DFT results

Al4 N5 Sc1 (space group Immm), -3.6% biaxial strain in the (001) plane
functional: DFT-PBEsol
remark: doubtful: two programs disagree under PBEsol
total energy per atom referenced to zero strain: 46.91 meV per atom

Ni1 Si2 (space group Fm-3m), -0.75% biaxial strain in the (001) plane
functional: GFN1-xTB (tight binding)
total energy per atom referenced to zero strain: -0.099 meV per atom
average in-plane normal stress (+ tensile, − compressive): 0.038 GPa

Co3 Cu1 Pt2 (space group C2/m), -1.5% biaxial strain in the (001) plane
functional: EAM (force field)
total energy per atom referenced to zero strain: 3.228 meV per atom
average in-plane normal stress (+ tensile, − compressive): -2.909 GPa

Ag2 Mg1 Se4 Sn1 (space group I-42m), +1.5% biaxial strain in the (110) plane
functional: vdW-DF2
total energy per atom referenced to zero strain: 2.506 meV per atom
average in-plane normal stress (+ tensile, − compressive): 0.898 GPa

Sb2 Se2 Te1 (space group R3m), +0.75% shear strain between [11-20] and [1-100]
functional: PBEsol+D3(BJ)
total energy per atom referenced to zero strain: 0.178 meV per atom
shear stress σs: 0.279 GPa

S2 Sn1, two-dimensional crystal, +2% biaxial strain in its plane
functional: DFT-PBEsol
total energy per atom referenced to zero strain: 8.190 meV per atom
avg. in-plane σ2D (tension > 0): 1.633 N/m

laitakarite (Bi4Se3) (space group R-3m), -1% biaxial strain in the (10-10) plane
functional: CHGNet 0.3.0+D3(BJ) (machine-learned potential)
total energy per atom referenced to zero strain: -0.340 meV per atom
average in-plane normal stress (+ tensile, − compressive): 0.281 GPa

Ag2 Cs3 I1 (space group P4/mmm), -3% uniaxial strain along [100]
functional: MACE-MPA-0 (machine-learned potential)
total energy per atom referenced to zero strain: 2.269 meV per atom
applied uniaxial stress (σ > 0 for tension): -0.514 GPa

Zn6Hg2S6TeSe (space group Imm2), +1.6% biaxial strain in the (001) plane, other dimensions held
functional: PET-OMat-S (machine-learned potential)
total energy per atom referenced to zero strain: 4.497 meV per atom
average in-plane normal stress (+ tensile, − compressive): 1.864 GPa

As2 Sn2 Te5 (space group P-3m1), -1.5% biaxial strain in the (0001) plane, other dimensions held
functional: rev-vdW-DF2
total energy per atom referenced to zero strain: 4.737 meV per atom
average in-plane normal stress (+ tensile, − compressive): -1.736 GPa

Ba3 O7 Sn2 (space group Cmmm), -2.4% biaxial strain in the (100) plane
functional: DFT-r2SCAN
total energy per atom referenced to zero strain: 9.283 meV per atom
average in-plane normal stress (+ tensile, − compressive): -3.917 GPa

cubic antiperovskite Ca3GeO (space group Pm-3m), +3% biaxial strain in the (001) plane
functional: PET-OMAD-S (machine-learned potential)
total energy per atom referenced to zero strain: 14.96 meV per atom
average in-plane normal stress (+ tensile, − compressive): 3.684 GPa